Calculated properties

AlCuMg2 (space group P63/mmc) by r2SCAN -> density of states within about 0.2 eV of the Fermi level 0.245 states/eV per atom
MoTi2 (001) surface (space group I4/mmm), 18.9 Å slab by LDA -> density of states within about 0.2 eV of the Fermi level 1.650 states/eV per atom
AgCu8 (0001) surface (space group R-3), 12.5 Å slab by HSE06 (remark: doubtful) -> density of states within about 0.2 eV of the Fermi level 0.281 states/eV per atom
GeIr2LaP (100) surface (space group P4/nmm), 6.2 Å slab by r2SCAN -> density of states within about 0.2 eV of the Fermi level 0.603 states/eV per atom
Ag3BaIn (space group I4mm) by MS-PBEl -> density of states within about 0.2 eV of the Fermi level 0.447 states/eV per atom
NiTi3, (001) film, ~8 Å thick, outermost Ni replaced by Cu by r2SCAN -> density of states within about 0.2 eV of the Fermi level 1.406 states/eV per atom
CuSeY2 (100) surface (space group Cmcm), 15.4 Å slab by LDA -> density of states within about 0.2 eV of the Fermi level 0.807 states/eV per atom
Mn2NbV, (110) film, ~10 Å thick, outermost Mn replaced by Re by r2SCAN -> density of states within about 0.2 eV of the Fermi level 0.702 states/eV per atom